Calculated properties

With LAK ΔSCF on r2SCAN geometries, we obtain for a Zn atom (with a share of the trapped electrons; neighbours O at 1.99, 2.00 and 2.44 Å; nearest metal Zn at 2.41 Å; 1.46 Å from the defect) at an O vacancy with one H 2.9 Å away (charge -1; as H on metal; the missing O was bonded to 1 In and 3 Zn; the metals nearest to the vacant site are Zn at 1.5 Å, Zn at 1.6 Å, Zn at 1.9 Å, In at 2.7 Å and In at 2.9 Å) in non-crystalline In-Zn oxide of metal composition In:Zn = 1:2 (remark: not checked against measurements; a learned potential made the glass; metals trap two of the electrons, and in HSE06 such forms are almost never as stable as charge +1; without the cell's charged background, about 0.2 eV higher per unit of positive charge) a Zn 2p binding energy relative to the average for zinc in the defect-free film of 0.78 eV.